Calculated properties

Th4C2O [R-3m, rhombohedral] was studied in r2SCAN, where its density equals 11.03 g/cm³, its energy above competing phases equals 23 meV/atom, its cohesive energy equals 7.11 eV/atom and its states at Fermi level equals 0.62 per eV per atom.
Within r2SCAN, neutral V_Ni in cubic Laves phase Ni2Ca is found to have a change of the net moment by a vacancy of -0.30 μB.
GaAsO4 [C2221, orthorhombic] was studied in HSE06, where its least vertical distance from the electrons' band to the next, near its edge, in HSE06, up to 5 eV equals 2.70 eV.
Within r2SCAN, a V5TiC6(131) slab [C2/m, monoclinic] is found to have a surface energy of 1.43 J/m2.
a Zr3N(10-10) slab [P6322, hexagonal] was studied in r2SCAN, where its surface energy equals 1.99 J/m2.
Within r2SCAN, YHf4N6 [C2/m] is found to have a density of 10.31 g/cm³, an energy above competing phases of 127 meV/atom, a cohesive energy of 7.14 eV/atom and a states at Fermi level of 0.16 per eV per atom.
Within r2SCAN, a Hg7Mg2(10-11) slab [P-3m1, trigonal] (remark: on (10−11), O next to Mg, H to Hg) is found to have a barrier to splitting adsorbed H2O in r2SCAN of 0.61 eV, an energy of H2O's fragments side by side in r2SCAN of -0.93 eV and a transition-state energy for splitting H2O in r2SCAN of -0.103 eV.
Within r2SCAN, Os3RuSm2 [P63/mmc, hexagonal] is found to have a density of 14.69 g/cm³, an energy above competing phases of -19 meV/atom and a states at Fermi level of 1.00 per eV per atom.
Within r²SCANh, TaAg7S6 [Pc, monoclinic] is found to have a net magnetic moment of 0.00 μB/atom.
InMoTi2 [P4/mmm, tetragonal] was studied in r2SCAN, where its volume equals 17.4 Å³/atom.
a CoFe4(110) slab [I4/mmm, tetragonal] was studied in RPBE, where its adsorption energy of O by RPBE equals -0.67 eV, its adsorption energy of C by RPBE equals 1.25 eV and its adsorption energy of C less that of O by RPBE equals 1.92 eV.
Within r2SCAN, Tb4CuS3 [Cmmm] (remark: 4f moments left out) is found to have a net magnetic moment of 0.00 μB/atom.
Within PBEsol, a Ti2Zr3Si3(0001) slab [P63/mcm, hexagonal] is found to have a surface energy of 2.23 J/m2.
a Cu5Pd4(011) slab [Immm, orthorhombic] was studied in RPA, on RPBE's structures, where its adsorption energy of CO in the RPA equals -1.29 eV.
Within r2SCAN, GaZrY [P63/mmc, hexagonal] is found to have a net magnetic moment of 0.58 μB/atom.
Within r2SCAN, an In2Ir4SrGe4(100) slab [I-42m, tetragonal] (remark: may be polar) is found to have a surface energy of 1.42 J/m2.